Simulation summary

- P in place of one W atom 3.1 Å below the W(100) surface: r2SCAN+rVV10 on rescaled rev-vdW-DF2 geometries (remark: the same calculation in rev-vdW-DF2 missed its lab check on pure metals) substitution energy (P taken from gaseous PH3 minus 3/2 H2, W returned to solid W) 1.21 eV, segregation energy (from the like site 4.6 Å deep, negative if this site is favored) -0.61 eV
- N substituting for one Ru atom 3.9 Å beneath the stepped Ru(10-15) surface, N does not stay on-site when relaxed: rev-vdW-DF2 (remark: this method missed its lab check on pure metals) substitution energy (N taken from gaseous NH3 minus 3/2 H2, Ru returned to solid Ru) 3.63 eV
- P in place of one Sc atom 4.8 Å below the Sc-terminated ScSi(010) surface, axes c < a < b, P relaxes off the site: rev-vdW-DF2 (remark: this method missed its lab check on pure metals) substitution energy (P taken from gaseous PH3 minus 3/2 H2, Sc returned to solid Sc) 2.62 eV
- titanium replacing one silicon atom in the topmost atomic plane of the cobalt/silicon-terminated (110) surface of CoSi₂: r2SCAN+rVV10 on rescaled rev-vdW-DF2 geometries (remark: the same calculation in rev-vdW-DF2 missed its lab check on pure metals) substitution energy (Ti taken from solid Ti, Si returned to solid Si) 0.07 eV, segregation energy (from the like site 3.8 Å deep, negative if this site is favored) 0.23 eV
- As in place of one N atom 2.4 Å below the N-terminated ε-TaN(10-11) surface: RPBE on rescaled rev-vdW-DF2 geometries (remark: the same calculation in rev-vdW-DF2 missed its lab check on pure metals) substitution energy (As taken from gaseous AsH3 minus 3/2 H2, N returned to gaseous NH3 minus 3/2 H2) 4.23 eV, segregation energy (from the like site 4.8 Å deep, negative if this site is favored) -0.15 eV
- Al replacing one Rh atom at a depth of 3.3 Å in Si-terminated RhSi(011) (MnP structure), crystal axes b, a, c in order of increasing length: rev-vdW-DF2 (remark: this method missed its lab check on pure metals) substitution energy (Al taken from solid Al, Rh returned to solid Rh) 1.41 eV
- As in place of one Mo atom 1.1 Å below the Si-terminated tetragonal MoSi2(112) surface, As relaxes off the site: RPBE on rescaled rev-vdW-DF2 geometries (remark: the same calculation in rev-vdW-DF2 missed its lab check on pure metals; metastable, as the impurity lies lower away from the site) substitution energy (As taken from gaseous AsH3 minus 3/2 H2, Mo returned to solid Mo) 1.94 eV, segregation energy (from the like site 5.0 Å deep, negative if this site is favored) -2.48 eV
- Pd-doped Ir(111) (one substitutional dopant, site 4.4 Å below the surface): rev-vdW-DF2 (remark: this method missed its lab check on pure metals) substitution energy (Pd taken from solid Pd, Ir returned to solid Ir) 0.39 eV